Simulation summary

Q: What does r²SCAN give for the Al–N complex (Al_Hf–N_O) in monoclinic hafnia (P2_1/c, #14) (defect charge +2, O site with CN = 3, C1 point symmetry)?
A: The mean N–O distance (defect N to 2 O neighbours) is 1.447 Å and the net integrated spin magnetization is 0 Bohr magnetons.